{"formula": "clean (001) facet of m-WO3", "case": "etch step *W + *OH + HBr(g) → *W-Br + H2O(g) (HBr turning OH into H2O; once the site has reacted with 1 HBr), periodic surface cell, 1.08 nm² in area", "xc": "RPBE//r2SCAN+rVV10", "remark": "not checked against measurements", "adsorption energy before reaction (negative if bound) [eV]": 0.18, "reaction energy (from the separated reactants to the separated products) [eV]": 0.47, "reaction energy (from the separated reactants to the adsorbed products, before desorption) [eV]": 0.17}
{"formula": "amorphous indium zinc oxide with an atomic In:Zn ratio of 1:2", "case": "In atom (bonded to 5 O at 2.05 to 2.23 Å), defect-free, melt-quenched sample 4", "xc": "LAK on r2SCAN geometries", "remark": "such values missed their lab check, which had only other elements; a learned potential made the glass; the sign means little, as η is near 1", "quadrupole coupling C_Q of ¹¹⁵In [MHz]": -233}
{"formula": "α-cristobalite SiO2(101) with 4.9 single silanols per nm²", "case": "band of the O-H stretch of OH bonded to Si (one mode per cell) at the reacting site before the step O-SiMe3* + WF6 → O-WF5* + SiMe3F (earlier: SiMe3(NMe2) binds at O-H and loses NMe2 as HNMe2), 1.6 nm² cell", "xc": "r2SCAN+rVV10", "mean length of the stretching bonds [Å]": 0.963, "Cartesian force constant between the bond's two atoms (along the bond) [eV/Å²]": 48.9}
{"formula": "B on Ni's site in amorphous Ni50Zr50", "case": "mean over sites", "xc": "PBEsol on r2SCAN geometries", "remark": "the same calculation in r2SCAN missed its lab check; a learned potential made the glass; only 2 sites gave a value; sites were chosen for an easy hop of the host's atom", "activation energy of the vacancy hop relative to Ni's own (barrier difference less binding) [eV]": 0.51}
{"formula": "SiHCl3 on the Si-precovered (14.5 atoms nm⁻²), Si-terminated tetragonal WSi2(112) surface", "case": "slab area 1.24 × 10⁻¹⁴ cm² per cell", "xc": "rev-vdW-DF2", "remark": "this method missed its lab check on clean surfaces; an adsorbed state may be short-lived; the search may have missed a lower arrangement of the layer", "adsorption energy (negative if bound) [eV]": -0.42, "change in adsorption energy from the clean surface (positive if weaker) [eV]": -0.02}
{"formula": "diamond (Fd-3m) with Sb on 0.781% of the C sites (1.4×10²¹ cm⁻³)", "case": "periodic array of neutral dopants, at the undoped r2SCAN lattice, no spin-orbit coupling", "xc": "LAK on r2SCAN geometries", "remark": "not checked against measurements", "number of free electrons per dopant": 1}
{"formula": "aqueous-phase scission of the silicon–germanium bond in Si(GeH3)(OH)2-GeH3 (a molecular model for SiGe) by the F⁻ ion", "case": "microsolvated by 4 extra waters, 1 mol/L etchant, associative route", "xc": "r2SCAN-D4/SMD//B3LYP-D4", "remark": "this method missed its lab check; the change with temperature is unreliable; ωB97M-V's barriers for Ge and SiGe are far above those from measured etch rates", "log10 of the Eyring rate per bond in s⁻¹ (80 °C, 1 mol/L of etchant)": 7.3}
{"formula": "the reaction Ir(hfac)(CO)2(g) + 2 HCOOH(g) → Ir(s) + CF3CHO(g) + 7 CO(g) + 1/2 H2(g) + 3 HF(g)", "case": "hfac: hexafluoroacetylacetonate", "xc": "rev-vdW-DF2", "remark": "this method missed its lab check, putting depositions too far uphill", "electronic reaction energy [eV]": 5.96, "reaction free energy with each gas at 1 bar (200 °C) [eV]": -1.04, "reaction free energy with each gas at 1 bar (300 °C) [eV]": -2.35, "reaction free energy with each gas at 1 bar (400 °C) [eV]": -3.65}
{"formula": "monoclinic hafnium(IV) oxide", "case": "complex formed by silicon replacing hafnium and tungsten replacing hafnium, C1-symmetric defect with net charge +1", "xc": "RPBE at r2SCAN's lattice", "mean distance from Si to 3 O neighbours (for the defect's Si) [Å]": 1.675}
{"formula": "an extra Bi atom in amorphous W64B20N16", "case": "relaxed from the largest voids, mean over sites", "xc": "PBEsol on r2SCAN geometries", "remark": "not checked against measurements; a learned potential made the glass", "solution energy (against bulk Bi) [eV]": 2.77}
{"formula": "single Sn_Si defect 0.4 Å beneath the Si-terminated ZrSi2(021) surface", "case": "unit-cell axes c < a < b", "xc": "rev-vdW-DF2", "remark": "this method missed its lab check on pure metals", "substitution energy (Sn taken from solid α-Sn, Si returned to solid Si) [eV]": -0.44}
{"formula": "gas-phase silyl group transfer between MoI4 and Si2H6 producing Mo(SiH3)I3 and SiH3I", "xc": "PW6B95-D3(BJ)//ωB97X-D3(BJ)", "remark": "not checked against measurements", "reaction enthalpy at 298 K [kJ/mol]": 29.8}
{"formula": "amorphous indium gallium oxide with an atomic In:Ga ratio of 1:5", "case": "O atom (bonded to 3 Ga; 3.50 Å from the defect) at an O vacancy (charge +2; the missing O was bonded to 3 Ga; nearest metals Ga at 1.9 Å, Ga at 2.2 Å, Ga at 2.8 Å, Ga at 3.0 Å and Ga at 3.3 Å)", "xc": "LAK on r2SCAN geometries", "remark": "such values missed their lab check; a learned potential made the glass; includes a lasting rearrangement of the glass", "quadrupole coupling C_Q of ¹⁷O [MHz]": 5.57}
{"formula": "the gas-phase ligand exchange HfH2F2 + SiH4 → HfH3F + SiH3F", "xc": "transition-state theory with Eckart tunneling on ωB97M-V//ωB97X-D3(BJ)", "remark": "not checked against measurements", "log10 of the reaction probability per collision (100 °C, high-pressure limit)": -18.6, "log10 of the reaction probability per collision (200 °C, high-pressure limit)": -15.6, "log10 of the reaction probability per collision (300 °C, high-pressure limit)": -13.6, "log10 of the reaction probability per collision (400 °C, high-pressure limit)": -12.1}
{"formula": "ordered AlSb0.75As0.25", "sg": "P-43m, #215", "case": "scandium replacing aluminum, ordered phase of the alloy", "xc": "hybrid DFT (HSE06)", "only stable charge [e]": 0.00}
{"formula": "surface reaction CH2C(OH)CHCO_ads → CH2C(O)CHCO_ads + H_ads on single-crystal Pt(111)", "xc": "harmonic transition-state theory on optB88-vdW//rev-vdW-DF2", "remark": "the same calculation in rev-vdW-DF2 missed its lab check on barriers", "log10 of the forward rate constant in s⁻¹ (200 °C)": 8.4, "log10 of the forward rate constant in s⁻¹ (300 °C)": 9.2, "log10 of the forward rate constant in s⁻¹ (400 °C)": 9.8, "log10 of the backward rate constant in s⁻¹ (300 °C, per site at unit coverages)": 9.6, "log10 of the reaction probability per collision from the gas (300 °C)": 0.0}
{"formula": "Si(111) slab with every first-layer Si singly terminated by Cl", "case": "Si atom (in SiH3; bonded to 3 H, and to Cl of the surface) of reacted Si2H6 (split into SiH3 (on Si) and ClH3Si (with Cl from the slab, with no bond to the surface)), at a coverage of 0.87/nm²", "xc": "r2SCAN on r2SCAN+rVV10 geometries", "remark": "other products may be lower", "Bader charge of Si (ground state) [e]": 2.68, "Bader charge of Si (with the core hole, counting its charge) [e]": 1.84, "adsorbate's gain of Bader electrons with the core hole (which overstates the charge transfer)": 0.54}
{"formula": "amorphous indium zinc oxide with an atomic In:Zn ratio of 5:1", "case": "O atom (bonded to 3 In and 1 Zn; 3.28 Å from the defect) at interstitial H (charge -1; as a hydroxyl; nearest metals Zn at 2.3 Å, Zn at 2.6 Å, In at 2.7 Å, In at 2.7 Å and In at 3.0 Å)", "xc": "HSE06 on r2SCAN geometries", "remark": "such values missed their lab check; a learned potential made the glass; it may ionize in a larger cell; metals trap two of the electrons, and in HSE06 such forms are almost never as stable as charge +1; includes a lasting rearrangement of the glass; the sign means little, as η is near 1", "quadrupole coupling C_Q of ¹⁷O [MHz]": 1.36}
{"formula": "clean TiN(100)", "case": "ordered monolayer of the carboxylic acid C19H38O2 (R-COOH → RCOO* + ½ H2, R = octadecyl), 2-molecule cell, 3.2 molecules/nm²", "xc": "optB88-vdW on rev-vdW-DF2 geometries", "remark": "this kind of calculation missed its lab check; such changes were mostly too negative; noisy by about 0.05 eV", "change in work function on coating [eV]": 0.21}
{"formula": "wurtzite GaN", "sg": "P63mc", "case": "Ca on Ga's site next to P on N's site, net spin 0 μB at charge +3 and 1 μB at charge +2, in a metastable form at charge +2", "xc": "hybrid DFT (HSE06)", "remark": "it has rearranged away from the named sites; one charge is never the lowest (negative U); the same atoms are lower as another defect; a lower electronic state was found; such values missed their lab check", "relaxation energy (charge +3, from the geometry of charge +2) [eV]": 1.66, "relaxation energy (charge +2, from the geometry of charge +3) [eV]": 2.05}
{"formula": "a-In–Ga–Zn–O with cation ratio In:Ga:Zn = 5:1:6", "case": "O atom (neighbours Ga at 1.84 Å (which has 4 O), Zn at 2.01 Å (4 O), In at 2.11 Å (5 O); 3.6 Å from the defect) at an O vacancy holding one H (charge -1; as H on metal; the missing O was bonded to 4 Zn; nearest metals Zn at 1.8 Å, Zn at 1.9 Å, Zn at 2.1 Å, Zn at 2.1 Å and Ga at 3.5 Å)", "xc": "HSE06 ΔSCF on r2SCAN geometries", "remark": "not checked against measurements; a learned potential made the glass; it may ionize in a larger cell; metals trap two of the electrons, and in HSE06 such forms are almost never as stable as charge +1; without the cell's charged background, about 0.2 eV higher per unit of positive charge", "core-level O 1s binding-energy shift (relative to its element's mean in the defect-free film) [eV]": 0.25}
{"formula": "bilayer of GaSe-type GaInS2 (S-In-Ga-S from the bottom) on SnSe2 in AbC BccB stacking", "case": "stacking listed bottom to top, anions in uppercase, layers strained to a common in-plane lattice constant", "xc": "rev-vdW-DF2 with spin-orbit coupling", "remark": "not checked against measurements", "valence band maximum relative to the vacuum above (at Γ) [eV]": -5.678, "share of the valence band maximum on layer 1 from the bottom [%]": 100, "share of the valence band maximum on layer 2 from the bottom [%]": 0.00, "conduction band minimum relative to the vacuum above (at M) [eV]": -5.144, "share of the conduction band minimum on layer 1 from the bottom [%]": 96, "share of the conduction band minimum on layer 2 from the bottom [%]": 4}
{"formula": "the reaction AlCl2* + NiCl2* → AlCl3* + NiCl* on Al-terminated NiAl(100)", "xc": "harmonic transition-state theory on rev-vdW-DF2", "remark": "this method missed its lab check on barriers; the saddle has no imaginary mode on a rigid slab; the saddle is only one stage's, and another may be higher; DFT didn't follow the whole path", "log10 of the forward rate constant in s⁻¹ (200 °C, per site at unit coverages)": 9.7, "log10 of the forward rate constant in s⁻¹ (300 °C, per site at unit coverages)": 10.2, "log10 of the forward rate constant in s⁻¹ (400 °C, per site at unit coverages)": 10.6, "log10 of the backward rate constant in s⁻¹ (300 °C, per site at unit coverages)": 9.1}
{"formula": "reaction Rh(MeCp)(chd)* → Rh(chd)* + (MeCp)* on Rh(211) precovered with 1.7 (MeCp) per nm²", "case": "1.78 nm² cell, chd: 1,3-cyclohexadiene", "xc": "harmonic transition-state theory on r2SCAN+rVV10//rev-vdW-DF2", "remark": "the same calculation in rev-vdW-DF2 missed its lab check on clean surfaces' barriers; an adsorbed state may be short-lived; the layer has a lower arrangement that the search missed; the barrier may be far too high, as the top wasn't joined to the reactant; no saddle, as the path falls straight to the products; the slab's lower magnetic state isn't used; may be too fast, as any rise to the separated fragments isn't counted", "log10 of the forward rate constant in s⁻¹ (200 °C)": 10.0, "log10 of the forward rate constant in s⁻¹ (300 °C)": 10.4, "log10 of the forward rate constant in s⁻¹ (400 °C)": 10.7}